At the LDA level, ordered Ba0.5Sr0.5CaZnN2 in Amm2 shows a compression modulus of 82 GPa. According to PET-MAD-S 1.6 (machine-learned potential), Ga6SbAs5 in P31m has a compression modulus of 61 GPa. According to PET-OMAD-S (machine-learned potential), BaAgAl2 in C2/m has a compression modulus of 42 GPa. According to PBEsol, Ca5Mg4Al in P4/mmm has a compression modulus of 29 GPa. According to SevenNet-0 (machine-learned potential), Hf3Co2Ge3 in Cmcm has a compression modulus of 165 GPa. According to PBEsol, Mg6STe5 in C2/m has a compression modulus of 53 GPa. According to PET-OMAD-S (machine-learned potential), Ag2HgGeTe4 in I-4 has a compression modulus of 44 GPa. According to PBEsol, Fe3Co4Ge2 in P-3m1 has a compression modulus of 215 GPa. At the PET-MAD-S 1.6 (machine-learned potential) level, LuSi in P21/m shows a compression modulus of 92 GPa. According to GAM, NaAg3ZrSeS3 in R3m has a compression modulus of 23 GPa. At the PET-MAD-S 1.6 (machine-learned potential) level, YLuF6 in Fm-3m shows a compression modulus of 82 GPa. At the SevenNet-0 (machine-learned potential) level, Li6AsSb in P-6m2 shows a compression modulus of 31 GPa. According to PBEsol, Ge13Si in R3 has a compression modulus of 70 GPa. According to N12, Na2AgCl3 in C2/m has a compression modulus of 32 GPa. At the PET-OMat-S (machine-learned potential) level, Co5Si in P4/mmm shows a compression modulus of 198 GPa. According to MACE-MPA-0 (machine-learned potential), Cu3AgGa4O8 in R-3m has a compression modulus of 131 GPa. At the PBEsol level, Zn3HgSe2Te2 in Amm2 shows a compression modulus of 53 GPa. At the PBEsol level, CaPd4In2Sn in R-3m shows a compression modulus of 109 GPa. According to PBEsol, MnFe2PdNi2 in P4mm has a compression modulus of 177 GPa. According to SevenNet-l3i5 (machine-learned potential), K4CuAgSb2 in C2/m has a compression modulus of 16 GPa. At the SevenNet-0 (machine-learned potential) level, Fe3Co8Ni2 in C2/m shows a compression modulus of 156 GPa. According to PET-OMAD-S (machine-learned potential), ZrTi5Sn2 in Pmm2 has a compression modulus of 113 GPa. At the PET-OMAD-S (machine-learned potential) level, In3Bi3S8 in R-3m (remark: doubtful: it relaxed to a cell whose proportions differ from the given one's by over 8%) shows a compression modulus of 41 GPa. According to PET-OMAD-S (machine-learned potential), Sn3P2Se6 in P-3 has a compression modulus of 37 GPa.